Computed values

wurtzite gallium nitride [P63mc], Nb on the Ga site (Nb_{Ga}), charge 0, spin 1, about C3v symmetry, nucleus: Ga with 4 N at 1.93 to 1.96 Å, 3.32 Å from the atom with the most spin, mean of 3 alike by HSE (remark: the isotropic part lacks core polarization) → ⁶⁹Ga principal hyperfine coupling constant (smallest in magnitude) 33.7 MHz, intermediate-magnitude principal value of the ⁶⁹Ga hyperfine tensor 33.9 MHz, largest-magnitude principal value of the ⁶⁹Ga hyperfine tensor 38.3 MHz
beta-Ga2O3 [C2/m], Li on Ga's site next to Si on Ga's site, charge 0, spin 1/2, on the Ga site with 4 O at a mean 1.84 Å and the Ga site with 4 O at a mean 1.84 Å, about C1 symmetry, nucleus: Ga with 4 O at 1.83 to 1.87 Å, 3.34 Å from the atom with the most spin by HSE (remark: the isotropic part lacks core polarization) → ⁶⁹Ga principal hyperfine coupling constant (smallest in magnitude) -13.6 MHz, intermediate-magnitude principal value of the ⁶⁹Ga hyperfine tensor -15.0 MHz, largest-magnitude principal value of the ⁶⁹Ga hyperfine tensor -15.2 MHz